DFT results

1. tin silicide SnSi2 (#44): PBEsol calculated minimum direct band gap 0.601 eV
2. 4H-silicon carbide (#186), under an applied pressure of 2 GPa: GFN1-xTB (tight binding) calculated minimum direct band gap 3.121 eV [expt.: SiC (cubic, F-43m) at ambient pressure: smallest direct gap 6.0 eV (300 K)]
3. Ga1 In1 S1 Se1, sheet: HSE06@PBE calculated minimum direct band gap 2.168 eV
4. Mo1 S2 Te2 W1 (#156), shear strain of +2.25% between the [1-100] and [11-20] directions: rev-vdW-DF2 calculated minimum direct band gap 1.264 eV
5. Ga2SeS (P-6m2), -1.5% biaxial strain in the (0001) plane, other dimensions held: PBE+D3(BJ) calculated minimum direct band gap 1.347 eV
6. gallium aluminum arsenide GaAl3As4 (#6), shear strain of +2.25% between the [001] and [100] directions: PBEsol+D3(BJ) calculated minimum direct band gap 0.968 eV [expt.: unstrained Ga0.25Al0.75As (alloy, F-43m): smallest direct gap 2.42 eV (300 K, Schottky barrier photoresponse)]
7. monoclinic InGaO3 (C2/m), -1.5% uniaxial strain along [010]: revPBE+D3(BJ) calculated minimum direct band gap 1.907 eV [expt.: unstrained InGaO3 (β-Ga2O3 type, C2/m): band gap 3.3 eV (approximate)]
8. Cd6 S3 Se1 Te2 (#156), biaxial ε∥ = +3%, (11-20) plane: HSE06 calculated minimum direct band gap 0.523 eV
9. zinc-blende CdS (F-43m), +4.5% shear strain between [001] and [110]: PBEsol calculated minimum direct band gap 0.876 eV [expt.: unstrained CdS (cubic, F-43m): band gap 2.5 eV (direct)]
10. Al2 As1 In1 Sb2 (#8): HSE06@PBE calculated minimum direct band gap 1.217 eV
11. C7 Pb1 Si4 (#174), -1.5% [1-100] uniaxial strain: HSE06@PBE calculated minimum direct band gap 0.711 eV
12. 4H-GeC (P63mc), started as P63mc (form 2): optB88-vdW calculated minimum direct band gap 2.823 eV
13. NaAgTa2O6 (R3), at 2 GPa: HSE06@PBE calculated minimum direct band gap 3.995 eV
14. strontium hydride chloride (SrHCl) (#194): HSE03 calculated minimum direct band gap 4.558 eV
15. yttrium gallium aluminum nitride YGa2AlN4 (#6): LDA calculated minimum direct band gap 2.228 eV
16. Ga4 S1 Se7 Tl4 (#6): r²SCAN+rVV10 calculated minimum direct band gap 0.461 eV